First-principles data

TaW2ReS8 [Amm2] by r²SCAN with independent particles and HSE06's gap, at 589 nm => birefringence at 589 nm, if that lies below the direct gap 1.125, refractive index at 589 nm, if that lies below the direct gap 3.64
Cu₁₂Ti₄SiO₁₆ [I23] by r²SCAN with independent particles and HSE06's gap, at 589 nm => birefringence at 589 nm, if that lies below the direct gap 0.000, refractive index at 589 nm, if that lies below the direct gap 1.92
Cu4Mg2HfTiO8 [C2] by r²SCAN with independent particles and HSE06's gap, at 589 nm => birefringence at 589 nm, if that lies below the direct gap 0.159, refractive index at 589 nm, if that lies below the direct gap 2.38
Ca2Hf5O12 [C2] by r²SCAN with independent particles and HSE06's gap, at 589 nm => birefringence at 589 nm, if that lies below the direct gap 0.127, refractive index at 589 nm, if that lies below the direct gap 2.01
DyTaN₂S [P3m1] by r²SCAN with independent particles and G0W0's gap, at 589 nm (remark: 4f levels left out) => birefringence at 589 nm, if that lies below the direct gap 0.037, refractive index at 589 nm, if that lies below the direct gap 3.06
InTeBr [P3m1] by r²SCAN+rVV10 with independent particles and HSE06's gap, at 589 nm => birefringence at 589 nm, if that lies below the direct gap 0.244, refractive index at 589 nm, if that lies below the direct gap 2.68
Ba3Ti3O6(BO3)2 [P-62m] by r²SCAN+rVV10 with independent particles and HSE06's gap, at 589 nm => birefringence at 589 nm, if that lies below the direct gap 0.154, refractive index at 589 nm, if that lies below the direct gap 2.11
mercury tungsten oxide (Hg₂WO₄) [C2/c] by r²SCAN with independent particles and HSE06's gap, at 589 nm => birefringence at 589 nm, if that lies below the direct gap 0.637, refractive index at 589 nm, if that lies below the direct gap 2.41
InAlTe₂I₂ [Pc] by r²SCAN+rVV10 with independent particles and HSE06's gap, at 589 nm => birefringence at 589 nm, if that lies below the direct gap 0.071, refractive index at 589 nm, if that lies below the direct gap 2.69
Y₄Si₃H₄Br₄F₁₀ [C2/m] by r²SCAN with independent particles and HSE06's gap, at 589 nm => birefringence at 589 nm, if that lies below the direct gap 0.375, refractive index at 589 nm, if that lies below the direct gap 1.88